DFT results

## tetragonal ScTaO₄ (scandium orthotantalate) (I4̄m2, tetragonal)
GW (G0W0@PBEsol) results
theoretical minimum direct band gap: 4.530 eV

## 4H-carborundum, under biaxial strain of -1.2% in the (0001) plane
GFN1-xTB (tight binding) results
theoretical minimum direct band gap: 3.087 eV
expt.: unstrained SiC (3C, F-43m): smallest direct gap 6.0 eV (298 K)

## orthorhombic MgHgH₃F (Amm2, orthorhombic), under an applied pressure of 4 GPa
HSEsol results
theoretical minimum direct band gap: 1.678 eV

## Cd2BiTaO6 (R-3), -3% biaxial strain in the (0001) plane, other dimensions held
DFT (PBEsol) results
theoretical minimum direct band gap: 1.907 eV